Computed values

formula & symmetry & case & functional & remark & result \\
\hline
silver magnesium gallium selenide AgMg2GaSe4 & No. 31 & - & r2SCAN meta-GGA & - & hole conductivity effective mass (directional harmonic mean) 0.640 m_e \\
AsAl2BN4 & No. 8 & at 6 GPa & SCAN & - & hole conductivity effective mass (directional harmonic mean) 1.019 m_e \\
SnGeSi2O8 & Pmmm & - & DFT (PBE) & - & hole conductivity effective mass (directional harmonic mean) 1.438 m_e \\
CdZn3O4 & Cm & +2% uniaxial strain along [100], other dimensions held & DFT (PBE) & doubtful: the gap is so narrow that the bands may be inverted & hole conductivity effective mass (directional harmonic mean) 0.211 m_e \\
ordered ZnSe0.5Te0.5 & No. 156 & - & DFT-LDA & - & hole conductivity effective mass (directional harmonic mean) 0.200 m_e; Hill-averaged shear modulus G_H 27.54 GPa; VRH-averaged elastic modulus E 71.86 GPa; stiffness matrix element C11 100.1 GPa; stiffness matrix element C12 45.46 GPa \\
Sn3GeSi2N8 & No. 6 & - & DFT (PBE) & doubtful & hole conductivity effective mass (directional harmonic mean) 1.949 m_e \\
GaInAl2N4 & P4/mmm & at 4 GPa & PBE+D3 & doubtful & hole conductivity effective mass (directional harmonic mean) 0.446 m_e \\
WTeMo2O12 & P4 & -2.25% biaxial strain in the (100) plane, other dimensions held & r2SCAN meta-GGA & doubtful & hole conductivity effective mass (directional harmonic mean) 1.776 m_e \\
cubic SrSnO3 & - & - & GLLB-SC & doubtful & hole conductivity effective mass (directional harmonic mean) 1.293 m_e \\
tantalum vanadium oxide TaVO5 & No. 11 & at 1.5 GPa & r²SCAN+rVV10 & - & hole conductivity effective mass (directional harmonic mean) 2.429 m_e \\
ordered Hf0.75Zr0.25O2 & No. 111 & -3% uniaxial strain along [001], other dimensions held & GLLB-SC & doubtful & hole conductivity effective mass (directional harmonic mean) 2.057 m_e \\
NaZnHBr2 & No. 47 & at 5 GPa & DFT (PBEsol) & - & hole conductivity effective mass (directional harmonic mean) 0.756 m_e \\